Calculated properties

With HSE06-D3(BJ)//r2SCAN+rVV10 with a CCSD(T) cluster correction, we obtain for the reaction Ge-O-H* + GaMe3 → Ge-O-GaMe2* + CH4 (next cycle's ligand exchange; following O-H* + GeCl4 → O-GeCl3* + HCl and then O-GeCl3* + H2O → O-GeCl2(OH)* + HCl and then O-GeCl2(OH)* + H2O → O-GeCl(OH)2* + HCl and then O-GeCl(OH)2* + H2O → O-Ge(OH)3* + HCl; the grafted Ge is bonded to one O of the surface) on hydroxylated α-cristobalite SiO<sub>2</sub>(101) (single silanols, 4.9 OH/nm²) (simulation cell of area 1.63 nm²) (remark: not checked against measurements) a reactant adsorption energy (negative if bound) of -0.88 eV, a reaction energy with reactants and products at infinite separation of -1.42 eV, an E(adsorbed products before desorption) − E(separated reactants) of -1.65 eV and an energy of desorption of the volatile reaction product of 0.23 eV.
With r2SCAN meta-GGA, we obtain for v<sub>Si</sub>-B<sub>C</sub> in 4H-SiC (on the hexagonal site of Si and the quasi-cubic site of C, magnetic moment 1 μB at charge +2 and 0 μB at charge +1, metastable configuration at charge +1) (remark: it has rearranged away from the named sites; a lower state was found; one charge is never the lowest (negative U); the same atoms are lower as another defect; such barriers missed their lab check, and real ones can be far lower) a Marcus barrier for electron capture in charge state +2 of 1.70 eV, a classical thermal barrier for hole capture from the 1D configuration-coordinate model, starting charge state +1 of 0.55 eV and a non-radiative hole-capture barrier by Marcus theory, starting from charge state +1 of 0.42 eV.
With GGA-PBEsol, we obtain for the band of the antisymmetric Si-H stretch of SiH3 bonded to Si (one mode per cell) at the reacting site after the step Si2H6(g) → Si2H5* + H* (at two bonded surface atoms (bare Si and bare Ge)) on otherwise H-covered Si(110) (1.3 nm² cell) (remark: the product may have lower forms) a harmonic vibrational wavenumber ν̃ of 2157 cm-1.
With r2SCAN meta-GGA, we obtain for Ge on Y's site next to Si on Y's site in cubic Y2O3 (Ia-3) (charge -2, C1 symmetry, local vibrational mode: the 2nd highest of 3, mainly a stretch of O-Si) (remark: its lab check passed, but had no case like this) an ω<sub>harm</sub> of 768 cm-1, a harmonic vibrational frequency with silicon-30 substituted for the defect's silicon-28 atom of 759 cm-1 and a ¹⁸O-labelled mode wavenumber in the harmonic approximation (label replacing one ¹⁶O at 1.69 Å from the Si of the defect) of 748 cm-1.
Calculations on P<sub>N</sub>-Li<sub>Ga</sub> in wurtzite GaN (charge -2, C3v symmetry, local vibrational mode: the 3rd highest of 7, mostly of atoms other than the defect's Li, 2-fold degenerate) with PBEsol at r2SCAN's lattice (remark: may lie within the host's longitudinal optical band) yield an ω<sub>harm</sub> of 729 cm-1.
Calculations on Hf on Al's site next to La on Al's site in alpha-Al2O3 (R-3c) (charge 0, spin 1/2, about C3 symmetry, nucleus: Al with 6 O at 1.82 to 1.99 Å, 2.89 Å from the atom with the most spin, mean of 3 alike) with HSE06 hybrid DFT (remark: the isotropic part lacks core polarization) yield a ²⁷Al isotropic hyperfine coupling constant of 5.29 MHz and a ²⁷Al dipolar hyperfine coupling b (A<sub>∥</sub> = a<sub>iso</sub> + 2b) of 0.44 MHz.
With harmonic transition-state theory on optB88-vdW//rev-vdW-DF2, we obtain for *Ru(CH<sub>2</sub>CHCHCH<sub>2</sub>)(CO)<sub>3</sub> → *Ru(CO)<sub>3</sub> + *CH<sub>2</sub>CHCHCH<sub>2</sub> on Ru(0001) (CH<sub>2</sub>CHCHCH<sub>2</sub> precoverage 1.9 nm⁻²) (A = 1.59 nm²) (remark: the same calculation in rev-vdW-DF2 missed its lab check on clean surfaces' barriers; may be too fast, as any rise to the separated fragments isn't counted) a log10(reaction probability per collision from the gas) at 300 °C, site blocking by the layer ignored of 0.0.
Calculations on a Ga atom (bonded to 5 O; to 4 O without the defect; 2.43 Å from the defect) at interstitial H (charge -1; as a hydroxyl; nearest metals Ga at 2.4 Å, Ga at 2.4 Å, Ga at 2.6 Å, Ga at 2.6 Å and Ga at 2.6 Å) in a-Ga<sub>2</sub>O<sub>3</sub> with r2SCAN meta-GGA (remark: not checked against measurements; a learned potential made the glass; metals trap two of the electrons; includes a lasting rearrangement of the glass; without the cell's charged background, about 0.2 eV higher per unit of positive charge; with the core hole its sign may differ) yield a Ga 1s BE shift (initial state only) vs. mean Ga BE of the defect-free film of 0.17 eV and a ΔE<sub>B</sub>(Ga 1s, initial state) with respect to the same site in the defect-free cell of -0.14 eV.
With G0W0@ωB97X-D3(BJ)//ωB97X-D3(BJ), we obtain for gaseous V(O)H (name: hydridooxovanadium) (remark: not checked against measurements) an ionization energy of occupied level 7, counted from the highest, degenerate levels grouped of 12.5 eV, an ionization energy of occupied level 8, counted from the highest, degenerate levels grouped of 27.2 eV and an ionization energy of occupied level 9, counted from the highest, degenerate levels grouped of 27.8 eV.
With HSE06-D3//r2SCAN+rVV10, we obtain for SiMe3(NHSiMe3) adsorbed on bare monoclinic HfO2(001) (adsorbed as the whole molecule, 0.95 per square nanometre) (remark: not checked against measurements; the surface is metastable, as it has a lower form; at best metastable, as a reacted form is lower in r2SCAN+rVV10; a bond of the surface opens) an adsorption energy, defined as E(adsorbate/surface) − E(surface) − E(free adsorbate) of -1.82 eV.
With r2SCAN meta-GGA, we obtain for Pt at the Σ19 (116)[1-10] symmetric tilt grain boundary in bcc Mo (substituting on the most open Mo site, one solute atom per 0.61 nm²) (remark: this method missed its lab check) an E<sub>seg</sub> vs. substitutional solute in bulk Mo (E<sub>seg</sub> < 0: segregation favored) of -0.94 eV.
Calculations on a Ga<sub>Zn</sub> center in zinc-blende ZnTe (net charge +1 per defect, number density 1 x 10^20/cm^3, scattering by free charge carriers excluded) with HSE06 (partly with r2SCAN force constants) + T-matrix and Boltzmann transport (remark: the same calculation in r2SCAN missed its lab check on dopants that give free carriers) yield a mode-averaged phonon scattering rate at 0.5 THz due solely to defect-induced mass disorder of 0.00011 ns⁻¹, a mode-averaged phonon scattering rate at 1 THz due solely to defect-induced mass disorder of 0.0033 ns⁻¹, a mode-averaged phonon scattering rate at 1.5 THz due solely to defect-induced mass disorder of 0.059 ns⁻¹ and a mode-averaged phonon scattering rate at 2 THz due solely to defect-induced mass disorder of 0.11 ns⁻¹.
Calculations on a Mn<sub>Al</sub> center in ordered In<sub>0.25</sub>Al<sub>0.75</sub>P (P-43m) (ordered structure, atoms exchanged with the bulk elements) with rev-vdW-DF2 with HSE06 band edges (remark: not checked against measurements) yield a formation energy with the Fermi level at midgap of 1.69 eV and a most stable charge state with the Fermi level at midgap of -1 e.
Calculations on Ti<sub>Hf</sub>-Al<sub>Si</sub> in zircon-type HfSiO<sub>4</sub> (charge 0, spin 1/2, about Cs symmetry, nucleus: Ti with 8 O at 1.93 to 2.31 Å, part of the defect, 2.12 Å from the atom with the most spin) with r2SCAN on HSE06 geometries (remark: transition-metal guests' couplings missed their lab check; in a test radical the isotropic part was over 25% off the all-electron value) yield a ⁴⁷Ti isotropic hyperfine coupling constant of 4.24 MHz and a dipolar hyperfine constant T for ⁴⁷Ti (A∥ = a<sub>iso</sub> + 2T) of -0.14 MHz.
Calculations on an O atom (neighbours Ga at 1.88 Å (which has 5 O), Ga at 1.98 Å (6 O), In at 2.18 Å (5 O), In at 2.50 Å (4 O); 2.75 Å from the defect) at an O vacancy (charge 0; the missing O was bonded to 4 In; nearest metals In at 1.6 Å, In at 2.2 Å, In at 2.2 Å, In at 2.6 Å and In at 3.6 Å) in non-crystalline In-Ga oxide of metal composition In:Ga = 2:1 with r2SCAN ΔSCF (remark: not checked against measurements; a learned potential made the glass) yield an O 1s core-level binding energy shift relative to the O average in the defect-free film of -0.05 eV.
With RPBE on rescaled r2SCAN geometries, we obtain for the pair of off-center substitutional O atoms on Ni sites in NiSi (Pnma) (MnP-type structure, 96-site supercell) (remark: not checked against measurements; may include binding to the vacancy beside O; the two sharing one site, which wasn't tried, may be lower; only an order of magnitude, with no vibrational entropy) a log₁₀ K<sub>pair</sub> at 100 °C (dilute-limit equilibrium ratio of pair concentration to the product of isolated-solute concentrations, all per host atom) of 20.2 and a log₁₀ K<sub>pair</sub> at 400 °C (dilute-limit equilibrium ratio of pair concentration to the product of isolated-solute concentrations, all per host atom) of 11.4.
Calculations on the removal of one surface atom as Ag(g) on Br-covered Ag(111) at a coverage of 4.6 Br atoms/nm², starting from the clean surface (cell area 0.86 nm²) with RPBE//r2SCAN+rVV10 (remark: not checked against measurements; an upper bound) yield an energy cost of removal at the easiest site found, with any ligands abstracted from the surface of 2.20 eV.
Calculations on the clean m-ZrO<sub>2</sub>(-111) surface with an adsorbed W_6 cluster (most stable structure located, not reacted with the substrate) with GGA-PBEsol (remark: the same calculation in r2SCAN+rVV10 missed its lab check; rests on an intact structure that is metastable against reacting with the surface) yield an E<sub>b</sub>/n relative to isolated adatoms (positive = attractive) of 2.99 eV, an energy to remove one atom from the cluster as an isolated adatom of 3.75 eV, an energy per metal atom referenced to the bulk phase of the metal of 2.76 eV, an E<sub>bind</sub> per atom, free-atom reference (positive = stable) of 6.38 eV, a fragmentation energy, N → 4 + 2 atoms, both fragments adsorbed of 4.75 eV and a fragmentation energy, N → 3 + 3 atoms, both fragments adsorbed of 4.98 eV.
With r2SCAN+rVV10, we obtain for the Mg cluster of 2 atoms on β-Si<sub>3</sub>N<sub>4</sub>(10-10) carrying 4.5 NH<sub>2</sub>/nm² and 4.5 NH/nm² (lowest-energy 3D or upright configuration) a shortest Mg-Mg distance in the cluster of 3.31 angstrom, a shortest distance to a surface N atom of 2.30 angstrom, a net Bader charge of the cluster of 0.31 e, a net spin magnetisation of the cluster by Hirshfeld partitioning of 0.0 Bohr magnetons and an energy to detach the cluster from the support with its shape held frozen (positive if bound) of 0.87 eV.
Calculations on a single Mg adatom at an A step (with a square microfacet) of Rh(111) with GGA-PBEsol (remark: the same calculation in r2SCAN+rVV10 missed its lab check on metal adatoms) yield an adsorption energy of the adatom attached to the step from the lower terrace, free-atom reference (negative = bound) of -3.614 eV.
With HISS, we obtain for P on Si's site near the interface of SiO2 on the polar faces of 4H-SiC (1.4 Å into the 4H-SiC from interface 2, the C face, (000-1), of 4H-SiC against SiO2, at a site bonded to 4 C) (remark: one site in one model; shallow levels aren't counted) a stable net charge throughout the forbidden gap of the 4H polytype of SiC of 1 e.
Calculations on a Rh<sub>Hf</sub> center in ordered Hf<sub>0.5</sub>Zr<sub>0.5</sub>O<sub>2</sub> (Pc) (total spin moment of 0 μB in the -3 charge state and 1 μB in the -4 charge state, with a metastable structure in the -3 charge state) with DD-r2SCAN (remark: it has rearranged away from the named sites; a lower electronic state was found; one charge is never the lowest (negative U); such values missed their lab check) yield an energy released on relaxing charge state -3 from the equilibrium geometry of charge state -4 to its own of 1.55 eV, a Huang–Rhys factor for lattice relaxation after the charge-state change -4 → -3, evaluated in charge state -3 of 45, an effective mode energy in charge state -3, one-dimensional -3/-4 configuration coordinate of 30 meV, an energy released on relaxing charge state -4 from the equilibrium geometry of charge state -3 to its own of 1.51 eV, a Huang–Rhys factor for lattice relaxation after the charge-state change -3 → -4, evaluated in charge state -4 of 58 and an effective mode energy in charge state -4, one-dimensional -3/-4 configuration coordinate of 22 meV.
Calculations on a freestanding rutile-type TiO<sub>2</sub> (P42/mnm) nanosheet with (001) faces and a thickness of 10 cation layers (2×2 supercell, 4 HF adsorbed on each surface per 84 Å² cell) with r2SCAN on r2SCAN+rVV10 geometries (remark: not checked against measurements) yield a surface energy γ (mean of both faces, relative to the crystal and free HF at 0 K) of -0.04 J/m^2 and an E<sub>ads</sub> per HF on the clean slab (negative if exothermic) of -1.927 eV.
Calculations on the gas-phase dissociative electron attachment e⁻ + SnCl2(NMe3) → SnCl(NMe3)⁻ (as loosely held pieces) + Cl with CCSD(T)//ωB97X-D3(BJ) (remark: not checked against measurements) yield a thermochemical reaction threshold ΔE(0 K) of 3.54 eV.